Computed values

C6H10Cl2N2O [P-1, #2] by r2SCAN+rVV10 => elastic stiffness constant C24 1.5 GPa, elastic stiffness constant C25 0.3 GPa, elastic stiffness constant C26 -4.0 GPa, elastic stiffness constant C34 1.5 GPa, elastic stiffness constant C35 -8.1 GPa, elastic stiffness constant C36 -2.1 GPa
spinel CdLu2Se4 by r2SCAN+rVV10 => elastic stiffness constant C11 79.7 GPa, elastic stiffness constant C12 55.1 GPa, elastic stiffness constant C44 28.5 GPa
TaP2 [C2/m] by DFT (r2SCAN) => elastic stiffness constant C11 404 GPa, elastic stiffness constant C12 58.4 GPa, elastic stiffness constant C13 111 GPa, elastic stiffness constant C22 294 GPa, elastic stiffness constant C23 101 GPa, elastic stiffness constant C33 326 GPa
AlPdAg2F6 [P-1, #2] by DFT (r2SCAN) => elastic stiffness constant C24 -9.0 GPa, elastic stiffness constant C25 -15.8 GPa, elastic stiffness constant C26 3.8 GPa, elastic stiffness constant C34 -2.8 GPa, elastic stiffness constant C35 6.3 GPa, elastic stiffness constant C36 3.1 GPa
LaRhIr2 [R-3m] by DFT (r2SCAN) => elastic stiffness constant C11 286 GPa, elastic stiffness constant C12 166 GPa, elastic stiffness constant C13 125 GPa, elastic stiffness constant C33 298 GPa, elastic stiffness constant C44 53.3 GPa, elastic stiffness constant C14 16.1 GPa
orthorhombic CaKF3 [Pnma, #62] by DFT (r2SCAN) => elastic stiffness constant C44 19.8 GPa, elastic stiffness constant C55 31.6 GPa, elastic stiffness constant C66 23.2 GPa
Bi2TeO5 [P21/c, #14] by DFT (r2SCAN) => elastic stiffness constant C11 105 GPa, elastic stiffness constant C12 46.5 GPa, elastic stiffness constant C13 28.1 GPa, elastic stiffness constant C22 75.2 GPa, elastic stiffness constant C23 16.1 GPa, elastic stiffness constant C33 45.1 GPa
AgTiF5 [C2/c] by DFT (r2SCAN) => elastic stiffness constant C11 52.3 GPa, elastic stiffness constant C12 -7.3 GPa, elastic stiffness constant C13 24.1 GPa, elastic stiffness constant C22 50.3 GPa, elastic stiffness constant C23 -15.2 GPa, elastic stiffness constant C33 90.2 GPa
Zn2PtBa2 [C2/m, #12] by DFT (r2SCAN) => elastic stiffness constant C44 14.5 GPa, elastic stiffness constant C55 15.8 GPa, elastic stiffness constant C66 13.1 GPa, elastic stiffness constant C15 -3.5 GPa, elastic stiffness constant C25 -2.2 GPa, elastic stiffness constant C35 -6.4 GPa
Rb2CaYbBi2 [P-4m2] by r2SCAN+rVV10 => elastic stiffness constant C11 37.5 GPa, elastic stiffness constant C12 5.4 GPa, elastic stiffness constant C13 13.0 GPa, elastic stiffness constant C33 30.5 GPa, elastic stiffness constant C44 6.1 GPa, elastic stiffness constant C66 15.1 GPa
Ba3GaO [Pnma] by r2SCAN+rVV10 => elastic stiffness constant C44 17.2 GPa, elastic stiffness constant C55 15.8 GPa, elastic stiffness constant C66 17.3 GPa
Bi2CoHo6 [P-62m, #189] by r2SCAN+rVV10 => elastic stiffness constant C11 98.1 GPa, elastic stiffness constant C12 60.1 GPa, elastic stiffness constant C13 41.0 GPa, elastic stiffness constant C33 95.8 GPa, elastic stiffness constant C44 47.6 GPa
Al3Mg3Sc2 [Pm, #6] by DFT (r2SCAN) => elastic stiffness constant C11 145 GPa, elastic stiffness constant C12 32.5 GPa, elastic stiffness constant C13 32.1 GPa, elastic stiffness constant C22 116 GPa, elastic stiffness constant C23 42.8 GPa, elastic stiffness constant C33 115 GPa
C6H8AgN3O2 [P21] by r2SCAN+rVV10 => elastic stiffness constant C46 0.1 GPa
Ta2Te3 [P21/m, #11] by r2SCAN+rVV10 => elastic stiffness constant C11 39.4 GPa, elastic stiffness constant C12 20.7 GPa, elastic stiffness constant C13 23.5 GPa, elastic stiffness constant C22 132 GPa, elastic stiffness constant C23 39.3 GPa, elastic stiffness constant C33 102 GPa
AlAsO4 [Cmmm] by DFT (r2SCAN) => elastic stiffness constant C44 150 GPa, elastic stiffness constant C55 207 GPa, elastic stiffness constant C66 82.1 GPa